Calculated properties

an AbC BcA-stacked parallel PtSe₂-on-ZrS₂ heterobilayer (sites lettered from the bottom, anions in capitals, strained to a common lattice) was studied in r2SCAN+rVV10 (remark: not checked against measurements), where its valence band maximum relative to the vacuum above (at 0.10 of the way from Γ to K) equals -5.947 eV, its share of the valence band maximum on layer 1 from the bottom equals 0.00 %, its share of the valence band maximum on layer 2 from the bottom equals 100 %, its conduction band minimum relative to the vacuum above (at M) equals -5.223 eV, its share of the conduction band minimum on layer 1 from the bottom equals 99 % and its share of the conduction band minimum on layer 2 from the bottom equals 1 %.
Within detailed balance with unit sticking on RPBE//rev-vdW-DF2, AlH(CH3)F adsorbed on Al/Rh-terminated RhAl(110) (remark: the same calculation in rev-vdW-DF2 missed its lab check on binding energies) is found to have a log10 of the desorption rate constant in s⁻¹ (200 °C) of -3.5, a log10 of the desorption rate constant in s⁻¹ (300 °C) of 0.1 and a log10 of the desorption rate constant in s⁻¹ (400 °C) of 2.6.
Within r2SCAN + T-matrix and Boltzmann transport, the point defect F_O in bixbyite indium oxide (charge +1, no free-carrier scattering, 1e20 defects/cm³) (remark: this method missed its lab check on dopants that give free carriers; the defect's scattering is probably a little low; the change in the bonds probably reaches beyond the atoms calculated) is found to have a lattice thermal conductivity at 300 K (free paths limited by boundaries to 20 nm) of 3.71 W/(m K), a lattice thermal conductivity at 300 K (free paths limited by boundaries to 100 nm) of 6.23 W/(m K) and a lattice thermal conductivity at 300 K (free paths limited by boundaries to 1000 nm) of 10.5 W/(m K).
The point defect Ca_Si in calcium disilicide (CaSi₂) (space group R3̄m) (site of multiplicity 6 and symmetry 3m, lowest such form found) was studied in r2SCAN meta-GGA, where its relaxation volume (96-site supercell) equals 17.4 Å³ and its Bader charge of the antisite Ca atom equals 1.15 e.
Within harmonic transition-state theory on rev-vdW-DF2, the reaction CH3C(CH3)CHC(CH3)CH3* → Hdmpd* + H* on Ru(10-15) (Hdmpd: 2,4-dimethyl-1,3-pentadiene) (remark: this method missed its lab check on barriers) is found to have a log10 of the forward rate constant in s⁻¹ (200 °C) of 12.3, a log10 of the forward rate constant in s⁻¹ (300 °C) of 12.4, a log10 of the forward rate constant in s⁻¹ (400 °C) of 12.4 and a log10 of the backward rate constant in s⁻¹ (300 °C, per site at unit coverages) of 5.8.
Within a mean-field microkinetic model on optB88-vdW//rev-vdW-DF2 (worse than guessing on published processes), the thermal ALD recipe for TaSi₂ on silicon-terminated TaSi₂(101̄2) with Ta(N(CH₃)₂)5 dosed before Si₂H₆ (doses: 10 Pa for 2 s then 100 Pa for 10 s, with 5 s purges) (remark: this model missed its lab check; the model has no sink for the precursor's carbon, so any that stays limits growth; saturation is unsure, as dense layers rebuild the surface; no growth of TaSi2, with solid SiC favoured; that may be false, as this functional puts deposition too far uphill; not yet steady) is found to have a net Si growth per cycle (400 °C) of 0.0077 atoms/nm² and a net Ta growth per cycle (400 °C) of 0.00 atoms/nm².
Within rev-vdW-DF2, Al(C₂H₅)Br₂* on γ-TiAl(110) with Al termination (remark: this method missed its lab check on binding energies) is found to have a harmonic free energy of adsorption at 10 Pa (200 °C) of -0.49 eV, a harmonic free energy of adsorption at 10 Pa (300 °C) of -0.21 eV and a harmonic free energy of adsorption at 10 Pa (400 °C) of 0.06 eV.
Within HSE06 on r2SCAN+rVV10 geometries, a free-standing (001) film of 8 cation layers cut from polar orthorhombic (Pca21) ZrO2 (polar axis c, in-plane lattice relaxed, with areas as cut, bare, faces named by its polarization as cut) (remark: not checked against measurements; the film left that phase as it relaxed, and what it became depends on the search) is found to have an excess energy per surface area (mean of both faces, relative to the crystal) of 1.020 J/m², an energy relative to the bulk monoclinic (P21/c) phase of 275.1 meV per cation and a vacuum level at the polarization's positive face minus that at its negative face of 0.00 eV.